First-principles data

According to r2SCAN, Mn1 Mo1 Nb1 Ta1 [F-43m] has an electrons per atom (filled shells, Ta 5d) of 3.9, a band centre from the Fermi level (filled shells, Ta 5d) of -2.30 eV, an electrons per atom (filled shells, Nb 4d) of 4.2, a band centre from the Fermi level (filled shells, Nb 4d) of -2.36 eV, an electrons per atom (filled shells, Mo 4d) of 5.4 and a band centre from the Fermi level (filled shells, Mo 4d) of -2.20 eV.